Calculated properties

At the r²SCAN+SOC level, triclinic In2LuAlSe2S4 (P1, #1) shows a ΔE_mix vs. R3 In2LuAlS6 and R3 In2LuAlSe6 of 8.779 meV per atom.